AlAuPdMg2 in C2/c | r²SCAN | mean nearest-neighbour (NN) distance of palladium for a coordination number of 10: 2.770 angstrom | mean nearest-neighbour (NN) distance of gold for a coordination number of 10: 2.778 angstrom